{"compound": "cubic indium(III) arsenide", "space_group": "F-43m, No. 216", "system": "pure shear stress on the (111) plane in the [-1-12] direction", "method": "GGA-PBEsol", "Cauchy shear stress τ under 21% shear deformation [GPa]": 4.90, "Cauchy shear stress τ under 24.5% shear deformation [GPa]": 5.48, "Cauchy shear stress τ under 28% shear deformation [GPa]": 5.81, "Cauchy shear stress τ under 30% shear deformation [GPa]": 5.87, "Cauchy shear stress τ under 31.5% shear deformation [GPa]": 5.84, "Cauchy shear stress τ under 33.2% shear deformation [GPa]": 5.70}
{"compound": "ZnTe", "space_group": "F-43m", "system": "in shear on (111) along [11-2], other stresses relaxed", "method": "RPBE", "Cauchy shear stress τ under 21% shear deformation [GPa]": 2.45, "Cauchy shear stress τ under 24.5% shear deformation [GPa]": 2.66, "Cauchy shear stress τ under 28% shear deformation [GPa]": 2.83, "Cauchy shear stress τ under 31.5% shear deformation [GPa]": 2.97, "Cauchy shear stress τ under 35% shear deformation [GPa]": 3.09, "Cauchy shear stress τ under 38.5% shear deformation [GPa]": 3.20}
{"compound": "tetragonal magnesium difluoride", "space_group": "P4_2/mnm, No. 136", "system": "rutile-type, (010)[001] shear, all other stress components relaxed", "method": "GGA-PBEsol", "Cauchy shear stress τ under 1.4% shear deformation [GPa]": 0.73, "Cauchy shear stress τ under 3.5% shear deformation [GPa]": 1.83, "Cauchy shear stress τ under 7% shear deformation [GPa]": 3.62, "Cauchy shear stress τ under 10.5% shear deformation [GPa]": 5.32, "Cauchy shear stress τ under 14% shear deformation [GPa]": 6.92, "Cauchy shear stress τ under 17.5% shear deformation [GPa]": 8.36}
{"compound": "hexagonal indium(III) nitride", "space_group": "P6_3mc, No. 186", "system": "wurtzite, (0001)[1-100] shear, all other stress components relaxed", "method": "GGA-PBEsol", "Cauchy shear stress τ under 38.5% shear deformation [GPa]": 9.39}
{"compound": "cubic cadmium(II) telluride", "space_group": "F-43m, No. 216", "system": "pure shear stress on the (111) plane in the [-1-12] direction", "method": "r²SCAN", "Cauchy shear stress τ under 21% shear deformation [GPa]": 2.80, "Cauchy shear stress τ under 24.5% shear deformation [GPa]": 3.29}
{"compound": "indium(III) phosphide", "space_group": "F-43m, No. 216", "system": "ordered alloy with Sn on 1 of 8 In sites, In7SnP8 (F-43m), uncharged cell, pure shear stress on (111) along [11-2], other stresses zero", "method": "r²SCAN", "Cauchy shear stress τ under 42% shear deformation [GPa]": 3.57, "Cauchy shear stress τ under 45.5% shear deformation [GPa]": 3.60, "Cauchy shear stress τ under 47.2% shear deformation [GPa]": 3.55, "Cauchy shear stress τ under 49% shear deformation [GPa]": 3.35}
{"compound": "cubic cobalt monoaluminide", "space_group": "Pm-3m, No. 221", "system": "pure shear stress on the (123) plane in the [11-1] direction", "method": "r²SCAN", "remark": "run without spin, though a magnetic state lies lower at the highest stress", "Cauchy shear stress τ under 1.4% shear deformation [GPa]": 1.80, "Cauchy shear stress τ under 3.5% shear deformation [GPa]": 4.56, "Cauchy shear stress τ under 7% shear deformation [GPa]": 8.90, "Cauchy shear stress τ under 10.5% shear deformation [GPa]": 12.7, "Cauchy shear stress τ under 14% shear deformation [GPa]": 16.1, "Cauchy shear stress τ under 17.5% shear deformation [GPa]": 18.6}
{"compound": "cubic ruthenium monosilicide", "space_group": "Pm-3m, No. 221", "system": "relaxed (110)[001] shear, constant hydrostatic P = 8 GPa, stress and strain measured from the pressurized state", "method": "RPBE", "Cauchy shear stress τ under 1.4% shear deformation [GPa]": 1.09, "Cauchy shear stress τ under 3.5% shear deformation [GPa]": 2.93, "Cauchy shear stress τ under 7% shear deformation [GPa]": 6.35, "Cauchy shear stress τ under 10.5% shear deformation [GPa]": 9.74}